An In atom (bonded to 6 O; 3.53 Å from the defect) at interstitial H (charge +1; as a hydroxyl; nearest metals Ga at 2.5 Å, Zn at 2.6 Å, Zn at 2.8 Å, In at 2.9 Å and In at 2.9 Å) in amorphous In-Ga-Zn oxide (In:Ga:Zn = 2:3:1) was studied in r2SCAN (remark: such values missed their lab check, which had only other elements; a learned potential made the glass), where its C_Q (e²qQ/h) of ¹¹⁵In equals -274 MHz and its EFG tensor asymmetry equals 0.83.

An In atom (bonded to 6 O; 2.82 Å from the defect) at an O vacancy with one H 2.3 Å away (charge -1; as H on metal; the missing O was bonded to 4 In; the metals nearest to the vacant site are Ga at 1.6 Å, In at 2.2 Å, In at 2.3 Å, In at 2.6 Å and In at 3.7 Å) in a-In-Ga-O (cation ratio In:Ga = 3:1) was studied in HSE06 on r²SCAN geometries (remark: such values missed their lab check, which had only other elements; a learned potential made the glass; it may ionize in a larger cell; metals trap two of the electrons, and in HSE06 such forms are almost never as stable as charge +1), where its C_Q (e²qQ/h) of ¹¹⁵In equals 138 MHz.

An In atom (neighbours O at 2.05, 2.08, 2.15, 2.43 and 2.45 Å; H at 1.90 Å; nearest metal In at 3.13 Å; 1.9 Å from the defect) at an O vacancy holding one H (charge +1; as H on metal; the missing O was bonded to 4 In; nearest metals In at 2.0 Å, In at 2.3 Å, In at 2.5 Å, In at 2.9 Å and Zn at 3.4 Å) in a-In-Zn-O (cation ratio In:Zn = 5:1) was studied in LAK on r²SCAN geometries (remark: such values missed their lab check, which had only other elements; a learned potential made the glass), where its C_Q (e²qQ/h) of ¹¹⁵In equals 175 MHz and its EFG tensor asymmetry equals 0.79.

Within r2SCAN, an In atom (bonded to 5 O; 2.57 Å from the defect) at interstitial H (charge -1; as a hydroxyl; nearest metals Ga at 2.5 Å, In at 2.6 Å, In at 2.7 Å, Zn at 2.8 Å and In at 2.8 Å) in a-In–Ga–Zn–O with cation ratio In:Ga:Zn = 3:1:1 (remark: such values missed their lab check, which had only other elements; a learned potential made the glass; it may ionize in a larger cell; metals trap two of the electrons, and in HSE06 such forms are almost never as stable as charge +1) is found to have a C_Q (e²qQ/h) of ¹¹⁵In of 270 MHz and an EFG tensor asymmetry of 0.85.

Within r²SCAN with semicore states, an In atom (bonded to 6 O at 2.16 to 2.28 Å) in a-In–Ga–Zn–O with cation ratio In:Ga:Zn = 10:1:1 (defect-free, quenched sample 7) (remark: such values missed their lab check, which had only other elements; a learned potential made the glass) is found to have a C_Q (e²qQ/h) of ¹¹⁵In of -140 MHz.

An In atom (with a share of the trapped electrons; neighbours O at 2.21, 2.26, 2.34 and 2.54 Å; nearest metal Ga at 3.19 Å; 1.75 Å from the defect) at an O vacancy (charge 0; the missing O was bonded to 1 In, 1 Ga and 1 Zn; nearest metals In at 1.8 Å, Ga at 2.5 Å, Zn at 2.6 Å, Zn at 2.7 Å and In at 3.3 Å) in a-In–Ga–Zn–O with cation ratio In:Ga:Zn = 3:2:1 was studied in r2SCAN (remark: such values missed their lab check, which had only other elements; a learned potential made the glass; it may ionize in a larger cell), where its C_Q (e²qQ/h) of ¹¹⁵In equals -236 MHz and its EFG tensor asymmetry equals 0.46.

Within LAK on r²SCAN geometries, an In atom (bonded to 6 O; 2.07 Å from the defect) at an O vacancy (charge +2; the missing O was bonded to 2 In and 2 Zn; nearest metals In at 2.1 Å, Zn at 2.4 Å, In at 2.6 Å, Zn at 2.8 Å and Zn at 2.8 Å) in a-In–Ga–Zn–O with cation ratio In:Ga:Zn = 5:1:3 (remark: such values missed their lab check, which had only other elements; a learned potential made the glass; includes a lasting rearrangement of the glass) is found to have a C_Q (e²qQ/h) of ¹¹⁵In of -264 MHz.

Within r2SCAN, an In atom (bonded to 6 O; 2.80 Å from the defect) at interstitial H (charge -1; as a hydroxyl; nearest metals Zn at 2.5 Å, In at 2.5 Å, In at 2.7 Å, In at 2.8 Å and In at 3.0 Å) in a-In–Ga–Zn–O with cation ratio In:Ga:Zn = 4:1:1 (remark: such values missed their lab check, which had only other elements; a learned potential made the glass; metals trap two of the electrons, and in HSE06 such forms are almost never as stable as charge +1; includes a lasting rearrangement of the glass) is found to have a C_Q (e²qQ/h) of ¹¹⁵In of -166 MHz and an EFG tensor asymmetry of 0.43.

An In atom (bonded to 6 O at 2.14 to 2.29 Å) in a-In–Ga–Zn–O with cation ratio In:Ga:Zn = 2:1:2 (defect-free, quenched sample 7) was studied in r²SCAN with semicore states (remark: such values missed their lab check, which had only other elements; a learned potential made the glass), where its C_Q (e²qQ/h) of ¹¹⁵In equals 97 MHz.

An In atom (bonded to 4 O; 3.73 Å from the defect) at an O vacancy with one H 4.2 Å away (charge -1; as H on metal; the missing O was bonded to 2 In and 1 Zn; the metals nearest to the vacant site are In at 1.6 Å, In at 1.8 Å, Zn at 2.2 Å, Zn at 2.6 Å and In at 3.4 Å) in low-density a-InGaZnO4 (ρ = 5.24 g/cm³) was studied in HSE06 on r²SCAN geometries (remark: such values missed their lab check, which had only other elements; a learned potential made the glass; metals trap two of the electrons, and in HSE06 such forms are almost never as stable as charge +1), where its C_Q (e²qQ/h) of ¹¹⁵In equals 282 MHz.

An In atom (bonded to 6 O at 2.11 to 2.29 Å) in a-In–Ga–Zn–O with cation ratio In:Ga:Zn = 2:1:3 (defect-free, quenched sample 5) was studied in r²SCAN with semicore states (remark: such values missed their lab check, which had only other elements; a learned potential made the glass), where its C_Q (e²qQ/h) of ¹¹⁵In equals -186 MHz.

Within LAK on r²SCAN geometries, an In atom (bonded to 5 O; 3.54 Å from the defect) at interstitial H (charge -1; as a hydroxyl; nearest metals Ga at 2.3 Å, Ga at 2.7 Å, Ga at 2.7 Å, Ga at 2.7 Å and In at 2.8 Å) in a-In-Ga-O (cation ratio In:Ga = 1:5) (remark: such values missed their lab check, which had only other elements; a learned potential made the glass; metals trap two of the electrons, and in HSE06 such forms are almost never as stable as charge +1; includes a lasting rearrangement of the glass) is found to have a C_Q (e²qQ/h) of ¹¹⁵In of -201 MHz.

Within HSE06 on r²SCAN geometries, an In atom (bonded to 5 O and 1 H; to 6 O without the defect; 2.09 Å from the defect) at an O vacancy holding two H (charge +2; as one H on metal and a hydroxyl; the missing O was bonded to 3 In and 1 Zn; nearest metals In at 2.2 Å, In at 2.4 Å, Zn at 2.5 Å, In at 3.1 Å and In at 3.2 Å) in amorphous In-Ga-Zn oxide (In:Ga:Zn = 1:3:6) (remark: such values missed their lab check, which had only other elements; a learned potential made the glass) is found to have a C_Q (e²qQ/h) of ¹¹⁵In of 222 MHz.

An In atom (bonded to 5 O at 2.03 to 2.22 Å) in a-In-Ga-O (cation ratio In:Ga = 2:1) (defect-free, quenched sample 6) was studied in LAK on r²SCAN geometries (remark: such values missed their lab check, which had only other elements; a learned potential made the glass), where its C_Q (e²qQ/h) of ¹¹⁵In equals -205 MHz.

An In atom (bonded to 6 O; 2.65 Å from the defect) at interstitial H (charge +1; as a hydroxyl; nearest metals Zn at 2.5 Å, In at 2.6 Å, In at 2.6 Å, In at 2.7 Å and In at 3.1 Å) in amorphous In-Zn oxide (In:Zn = 1:1) was studied in HSE06 on r²SCAN geometries (remark: such values missed their lab check, which had only other elements; a learned potential made the glass; includes a lasting rearrangement of the glass), where its C_Q (e²qQ/h) of ¹¹⁵In equals -171 MHz.

Within LAK on r²SCAN geometries, an In atom (bonded to 5 O; to 6 O without the defect; 2.36 Å from the defect) at an O vacancy (charge +2; the missing O was bonded to 2 In and 2 Zn; nearest metals In at 2.4 Å, In at 2.5 Å, Zn at 2.5 Å, Zn at 2.9 Å and Zn at 2.9 Å) in a-In-Zn-O (cation ratio In:Zn = 1:3) (remark: such values missed their lab check, which had only other elements; a learned potential made the glass) is found to have a C_Q (e²qQ/h) of ¹¹⁵In of 147 MHz.

Within HSE06 on r²SCAN geometries, an In atom (bonded to 6 O; 3.99 Å from the defect) at an O vacancy (charge +2; the missing O was bonded to 3 In and 1 Ga; nearest metals In at 2.1 Å, Ga at 2.2 Å, In at 2.3 Å, In at 2.6 Å and Ga at 3.4 Å) in a-In-Ga-O (cation ratio In:Ga = 1:1) (remark: such values missed their lab check, which had only other elements; a learned potential made the glass) is found to have a C_Q (e²qQ/h) of ¹¹⁵In of 298 MHz.

An In atom (bonded to 5 O at 2.05 to 2.25 Å) in a-In2O3 (defect-free, quenched sample 7) was studied in LAK on r²SCAN geometries (remark: such values missed their lab check, which had only other elements; a learned potential made the glass; the sign means little, as η is near 1), where its C_Q (e²qQ/h) of ¹¹⁵In equals -202 MHz.

Within r2SCAN, an In atom (neighbours O at 2.07, 2.08, 2.08, 2.10 and 2.63 Å; nearest metal Ga at 2.97 Å; 2.81 Å from the defect) at interstitial H (charge +1; as a hydroxyl; nearest metals Ga at 2.3 Å, Ga at 2.4 Å, In at 2.8 Å, Ga at 2.9 Å and In at 3.0 Å) in amorphous In-Ga-Zn oxide (In:Ga:Zn = 1:2:1) (remark: such values missed their lab check, which had only other elements; a learned potential made the glass; includes a lasting rearrangement of the glass) is found to have a C_Q (e²qQ/h) of ¹¹⁵In of -235 MHz and an EFG tensor asymmetry of 0.33.

An In atom (bonded to 6 O; 3.95 Å from the defect) at interstitial H (charge -1; as a hydroxyl; nearest metals In at 2.5 Å, In at 2.6 Å, Zn at 2.6 Å, Zn at 2.7 Å and Zn at 2.7 Å) in a-In–Ga–Zn–O with cation ratio In:Ga:Zn = 3:1:2 was studied in r2SCAN (remark: such values missed their lab check, which had only other elements; a learned potential made the glass; metals trap two of the electrons, and in HSE06 such forms are almost never as stable as charge +1; includes a lasting rearrangement of the glass), where its C_Q (e²qQ/h) of ¹¹⁵In equals -152 MHz and its EFG tensor asymmetry equals 0.64.

An In atom (bonded to 6 O; 3.40 Å from the defect) at interstitial H (charge -1; as a hydroxyl; nearest metals Zn at 2.4 Å, In at 2.6 Å, In at 2.7 Å, Ga at 2.9 Å and Zn at 2.9 Å) in a-In–Ga–Zn–O with cation ratio In:Ga:Zn = 1:1:2 was studied in HSE06 on r²SCAN geometries (remark: such values missed their lab check, which had only other elements; a learned potential made the glass; it may ionize in a larger cell; metals trap two of the electrons, and in HSE06 such forms are almost never as stable as charge +1; includes a lasting rearrangement of the glass; the sign means little, as η is near 1), where its C_Q (e²qQ/h) of ¹¹⁵In equals 227 MHz.

Within HSE06 on r²SCAN geometries, an In atom (neighbours O at 2.06, 2.19, 2.22, 2.24 and 2.25 Å; H at 1.84 Å; nearest metal In at 3.02 Å; 1.84 Å from the defect) at an O vacancy holding two H (charge 0; as two H on metals; the missing O was bonded to 2 In and 2 Zn; nearest metals Zn at 1.9 Å, In at 2.4 Å, Zn at 2.6 Å, In at 2.8 Å and Zn at 3.0 Å) in a-In-Zn-O (cation ratio In:Zn = 1:2) (remark: such values missed their lab check, which had only other elements; a learned potential made the glass) is found to have a C_Q (e²qQ/h) of ¹¹⁵In of 166 MHz and an EFG tensor asymmetry of 0.34.

An In atom (bonded to 5 O and 1 H; to 5 O without the defect; 2.03 Å from the defect) at interstitial H (charge -1; as H on metal; nearest metals Zn at 1.6 Å, In at 2.0 Å, Zn at 2.4 Å, Zn at 2.6 Å and Zn at 3.2 Å) in a-In–Ga–Zn–O with cation ratio In:Ga:Zn = 5:1:6 was studied in r2SCAN (remark: such values missed their lab check, which had only other elements; a learned potential made the glass; usually not the lowest form at this charge; includes a lasting rearrangement of the glass), where its C_Q (e²qQ/h) of ¹¹⁵In equals 254 MHz and its EFG tensor asymmetry equals 0.10.

Within r²SCAN with semicore states, an In atom (bonded to 5 O at 2.08 to 2.24 Å) in a-In-Ga-O (cation ratio In:Ga = 1:2) (defect-free, quenched sample 5) (remark: such values missed their lab check, which had only other elements; a learned potential made the glass) is found to have a C_Q (e²qQ/h) of ¹¹⁵In of -148 MHz.